Computed values

1. hydroxylated wurtzite ZnO(0001) surface with 5.6 OH per nm² in bridge sites, surface O atom (bonded to H and Zn, and to Al of the adsorbate; donating an H bond to O; 0.6 Å above the adsorbate-free surface's top heavy atom; one of 2 alike) beside reacted AlCl3 (split into AlCl2 (on O and Zn) and Cl (on Zn)), adsorbed at an areal density of 0.92/nm²: r2SCAN ΔSCF on r2SCAN+rVV10 geometries (remark: its lab check passed, but had no case like this; the slab has an unscreened polarization field; other products may be lower) final-state (screening) part of the O 1s shift (relative to the substrate's own line) 1.41 eV
2. oxidation of the Ga–P bond in the GaP cluster model Ga(OH)₂(H₂O)-PH₂ by Cl₂ in aqueous solution, extra explicit H2O: 3, etchant: 1 mol/L, reaction type: multistep oxidation: r2SCAN-D4/SMD//B3LYP-D4 (remark: this method missed its lab check; in ωB97M-V/SMD it lies below a neighboring minimum, so is no barrier from that side; includes the metal's uptake of water; the metal may hold too few waters) Gibbs energy of the second transition state relative to the separated reactants (Ga-P breaks, 25 °C) -223.2 kJ/mol
3. silicon-doped AlAs (F-43m) with a dopant concentration of 6.8×10²⁰ atoms/cm³ (3.12% of the arsenic replaced), non-SOC calculation, ordered array of neutral impurities, host at its undoped r2SCAN lattice constants: HSE06 on r2SCAN geometries (remark: this method missed its lab check) theoretical change in the band gap (undoped host with as many holes in jellium) 0.004 eV, optical effective mass (undoped host with as many holes in jellium) 0.529 m_e, unscreened plasma energy (undoped host with as many holes in jellium) 1.33 eV
4. amorphous Ga-Zn oxide (Ga:Zn = 5:1), Zn atom (bonded to 5 O; 3.23 Å from the defect) at interstitial H (charge +1; as a hydroxyl; nearest metals Ga at 2.4 Å, Zn at 2.6 Å, Ga at 2.6 Å, Zn at 3.1 Å and Ga at 3.1 Å): HSE06 on r2SCAN geometries (remark: such values missed their lab check; a learned potential made the glass; includes a lasting rearrangement of the glass) quadrupole coupling C_Q of ⁶⁷Zn -16.8 MHz
5. pristine bixbyite Y₂O₃(111) surface, ligand transfer O* + PCl3 → O-PCl2* + Cl*, which hands Cl to a top Y atom (originally bonded to 5 O), 1.94 nm² slab cell: r2SCAN+rVV10 (remark: not checked against measurements) adsorption energy before reaction (negative if bound) -1.04 eV
6. O vacancy with added 2 F near the interface of SiO2 on Si0.75Ge0.25(001) strained to Si, depth in a-SiO₂ = 5.6 Å, relative to interface 1: r²SCAN (remark: one site in one model; its depth differs with its charge; not checked against measurements) passivation reaction energy (negative if exothermic) exchanging atoms with F2 molecules (Fermi level at mid-gap of Si0.75Ge0.25) -9.73 eV, passivation reaction energy (negative if exothermic) from 2 HF, releasing H2 (Fermi level at mid-gap of Si0.75Ge0.25) -4.09 eV
7. fluorinated m-HfO₂(1̄11) at a coverage of 18.3 F atoms nm⁻², Si atom (bonded to 3 H and Si; 2.2 Å above the adsorbate-free surface's top heavy atom) of intact adsorbed Si2H6, adsorbed at an areal density of 0.76/nm²: HSE06 ΔSCF on r2SCAN+rVV10 geometries (remark: its lab check passed, but had no case like this; the surface is metastable, as it has a lower form) core-level Si 2p3/2 binding energy (from the vacuum level of the adsorbate-free surface, calibrated to one measured line) 106.39 eV
8. wz-Al₀.₇₅Sc₀.₂₅N alloyed with As at an anion fraction of 8.33%, zero stress, single Al₃₆Sc₁₂N₄₄As₄ SQS, lowest-energy unconstrained switching path found, 48 f.u. reversed: r2SCAN+rVV10 (remark: not checked against measurements) switching barrier 74.4 meV per formula unit
9. hydroxylated (101) face of α-cristobalite (SiO₂) bearing 4.9 Q³ silanols per nm², etch step (*O)3Si(NH2) + HCl(g) → (*O)2SiCl(NH2) + *OH (HCl breaking the Si-O back bond), A_cell = 1.63 nm²: transition-state theory on RPBE//r2SCAN+rVV10 (remark: r2SCAN+rVV10 missed its lab check on barriers; a higher saddle may lie on the way; a proton is already shared or passed in the adsorbed state) log10 of the rate constant of crossing the barrier in s⁻¹ (from the adsorbed state, 25 °C) -22.4, log10 of the rate constant of crossing the barrier in s⁻¹ (from the adsorbed state, 250 °C) -7.3, log10 of the rate constant of crossing the barrier in s⁻¹ (from the adsorbed state, 600 °C) 0.8
10. O vacancy plus N close to the interface between Al₂O₃ and the cation-terminated (001) face of In₀.₅Ga₀.₅As, 0.1 Å deep in In₀.₅Ga₀.₅As, from interface 1 at its cation-terminated top (001) face bordering Al₂O₃: HSE06 (remark: one site in one model; this method missed its lab check) isotropic N-14 hyperfine coupling of the atom with the most spin (charge state 0) 27.9 MHz
11. a single Bi adatom on bare ZrN(100): r2SCAN+rVV10 (remark: this method missed its lab check on metal adatoms; the program warned about an electronic state) adsorption energy from the free atom (negative if bound) -3.015 eV
12. hexagonal La2O3 in P-3m1, Fe on La's site, charge 0, spin 5/2, about C3v symmetry, nucleus: La with 7 O at 2.33 to 2.74 Å, 3.36 Å from the atom with the most spin, mean of 3 alike: r2SCAN on HSE06 geometries net spin on the atom (in its Voronoi cell) 0.002 electrons
13. RuF₅(a) → RuF₄(a) + F(a) on Al-terminated RuAl(100) predosed to a coverage of 14.9 H atoms/nm², slab cell with a surface area of 1.07 nm²: rev-vdW-DF2 (remark: this method missed its lab check on clean surfaces' barriers; the layer rearranges into a higher form than its reference, and a lower one may exist) activation barrier from the adsorbed reactant 0.69 eV
14. β-Si₃N₄, H at an interstitial site complexed with a Ge atom occupying a Si lattice site (Hᵢ–Ge_Si), N↑ − N↓ equivalent to 1 μB at q = -2 and 0 μB at q = -3, higher-lying local minimum at q = -2: HSE06 (remark: it has rearranged away from the named sites; one charge is never the lowest (negative U); the pair isn't bound at some charges; such values missed their lab check) relaxation energy (charge -2, from the geometry of charge -3) 1.43 eV, Huang Rhys factor (charge -2, from the geometry of charge -3) 39, effective phonon energy (charge -2, along the -2/-3 configuration coordinate) 32 meV, relaxation energy (charge -3, from the geometry of charge -2) 1.54 eV, Huang Rhys factor (charge -3, from the geometry of charge -2) 45, effective phonon energy (charge -3, along the -2/-3 configuration coordinate) 31 meV
15. near-surface H out-diffusion in Ru(101̄1), 10.6 atoms of H per nm² adsorbed (7 per cell), weakest-bound atom's move from its most favourable site 2.15–4.3 Å below the surface to its most favourable site at most 2.15 Å below, the others remaining on the surface, no tunnelling contribution: BEEF-vdW + harmonic transition-state theory on rescaled rev-vdW-DF2 geometries and vibrations (remark: not checked against measurements) log10 of the rate constant in s⁻¹ (200 °C) 4.0, log10 of the rate constant in s⁻¹ (300 °C) 5.6, log10 of the rate constant in s⁻¹ (400 °C) 6.7
16. c-BN, Cr atom occupying a B lattice site (Cr_B), charge 0, spin 3/2, about C2v symmetry, nucleus: N with 4 B at 1.53 to 1.57 Å, 3.99 Å from the atom with the most spin, mean of 2 alike: r2SCAN on HSE06 geometries quadrupole coupling eQVzz/h of ¹⁴N -0.57 MHz, net spin on the atom (in its Voronoi cell) 0.011 electrons